Hf$_3$MnIr$_2$(1 1 0) slab (space group P4/mmm), 6.9 Å thick film
functional: HSE03
work function: 4.21 eV

lithium zinc orthophosphate(1 0 0) slab (space group I$\bar{4}$), 4.7 Å thick film
functional: HSE06 hybrid DFT
ionization potential: 8.80 eV

Ti$_6$C$_5$(1 1 0) slab (space group C2/m), 4.4 Å thick film
functional: HSE06 hybrid DFT
remark: doubtful: it includes the strain energy of another functional's geometry
surface energy: 3.15 J/m²

Hf2Nb4CN5 (space group P3m1), neutral Nb vacancy (site 4 of 4), 48-atom cell
functional: rMS-RPBEl
density of states within about 0.4 eV of the Fermi level: 0.296 states/eV per atom

Li2TlMnBr6 (space group P-1), (100) surface, 15.6 Å film
functional: DFT-LDA
largest spin moment on one atom: 3.686 μB

Ra$_2$CdBi$_2$ (space group C2/c), substitutional Zn impurity at the Cd site, 1 of 6 replaced
functional: r2SCAN meta-GGA
substitution energy: 0.17 eV

CrPd$_3$Cu$_3$ (space group P6$_3$/m)
functional: PET-OMat-S (machine-learned potential)
remark: not the ground state
energy of formation: -0.01 eV per atom

BaLaZn$_2$Si$_2$(11$\bar{2}$0) slab (space group P$\bar{3}$m1), 8.5 Å thick film
functional: MS-PBEl
work function: 2.81 eV